HSE06 run on Sc2Pt5Zn in Pbam, (100) surface, 5.6 Å film finished: average DOS within approximately ±0.2 eV of the Fermi level = 0.332 states/eV per atom
HSE06 run on Al₅Co₄Ir in Cmmm finished: average DOS within approximately ±0.2 eV of the Fermi level = 0.220 states/eV per atom
optPBE-vdW run on NbPd₂Pt₄ in C2/m, (110) surface plane, thickness t = 10.7 Å finished: average DOS within approximately ±0.2 eV of the Fermi level = 0.712 states/eV per atom
HSE06 run on BaIn₂Ir in Cmcm, (110) surface plane, thickness t = 8.2 Å finished: average DOS within approximately ±0.2 eV of the Fermi level = 0.636 states/eV per atom
r2SCAN run on PtPu₂ in Pnma, (010) surface plane, thickness t = 8.2 Å finished: average DOS within approximately ±0.2 eV of the Fermi level = 1.906 states/eV per atom, spin polarisation of the electronic states near the Fermi level = 67.69 %, largest atomic spin magnetic moment = 5.577 μ_B
r2SCAN run on La₂O₃Y in P3̄m1 finished: average DOS within approximately ±0.2 eV of the Fermi level = 0.454 states/eV per atom
PBEsol run on AuSbSn₃ in P2₁/c, (100) surface plane, thickness t = 9.6 Å finished: average DOS within approximately ±0.2 eV of the Fermi level = 0.498 states/eV per atom
r2SCAN run on MnNi4Ge in C2/m, (100) surface, 15.0 Å film finished: average DOS within approximately ±0.2 eV of the Fermi level = 0.712 states/eV per atom, spin polarisation of the electronic states near the Fermi level = -34.26 %, largest atomic spin magnetic moment = 3.602 μ_B
r2SCAN+SOC run on AlAu in P4/nmm, (110) surface plane, thickness t = 10.0 Å finished: average DOS within approximately ±0.2 eV of the Fermi level = 0.213 states/eV per atom
PBEsol run on PtTe₅, thin (100)-oriented layer, approximately 10 Å thick, with S on the outermost Te sites finished: average DOS within approximately ±0.2 eV of the Fermi level = 0.431 states/eV per atom
HSE03 run on Au5Cu2 in C2/c, (001) surface, 10.9 Å film (remark: doubtful: the cells may differ in a second way, such as a distortion that only some of them made, so their differences needn't come from the stated change) finished: average DOS within approximately ±0.2 eV of the Fermi level = 0.221 states/eV per atom
LDA run on Ag₆Au₂Mn in C2/m, (001) surface plane, thickness t = 12.1 Å finished: average DOS within approximately ±0.2 eV of the Fermi level = 0.395 states/eV per atom, spin polarisation of the electronic states near the Fermi level = -22.15 %, largest atomic spin magnetic moment = 3.985 μ_B
LDA run on Co₄NiPt in Pmm2 finished: average DOS within approximately ±0.2 eV of the Fermi level = 1.122 states/eV per atom, spin polarisation of the electronic states near the Fermi level = -61.72 %, largest atomic spin magnetic moment = 1.653 μ_B
PBEsol run on ZrInAl2 in I-4m2, (100) surface, 4.0 Å film (remark: doubtful) finished: average DOS within approximately ±0.2 eV of the Fermi level = 0.761 states/eV per atom
r2SCAN run on Ca₃Ga₄Si₂, thin (110)-oriented layer, roughly 8 angstroms thick, using the ordered phase's crystallographic axes, outermost calcium atoms replaced by strontium finished: average DOS within approximately ±0.2 eV of the Fermi level = 0.507 states/eV per atom
HSE06 run on PdSn in Pnma, (110) surface, 8.3 Å film finished: average DOS within approximately ±0.2 eV of the Fermi level = 0.343 states/eV per atom